crystal  space group  system  measured  theory  computed VBM–CBM gap [eV]
TaNbSn  I4mm  -  -  AM05  0.00
TiRuTe  F-43m  -  -  GW (G₀W₀@PBEsol)  1.13
stannite Cu2HgSnSe4  I-42m  +4.5% shear strain between [001] and [110]  unstrained Cu2HgSnSe4 (stannite, I-42m): band gap = 0.17 eV (300 K, direct)  PBEsol  0.00
HfMg₂O₄  C2/m  -  -  r2SCAN  4.42
PbSrF₆  Fm3̄m  -  -  r2SCAN  4.55
Al₂Co₃Mo₃  R32  8 GPa  -  HSE06  0.00
BaAgAl2Si  Imm2  -  -  HSE06  0.00
Pb₄SnS₂Te₃  Cm  -  -  PBEsol  0.28
In₈TaHf₃  I4/mmm  -  -  HSE03  0.00
Ga₃AlS₄Te₂  Cm  -  -  HSE06  3.02
BiBa₂KO₅  Immm  -3% biaxial strain parallel to (010), zero out-of-plane strain  -  HSE06  3.35
CdMg₃Se₄  Cmmm  -  -  LDA  0.54
Mo₂LaC₂  I4/mmm  -  -  HSE06  0.00
MoNaLiSe₄  I4̄  -  -  HSE06  1.72
B₆As  R3̄m  -  band gap = 3.2 eV  HSE06  3.41
AgLuFr₂I₃Br₃  Fmm2  -  -  LDA  2.00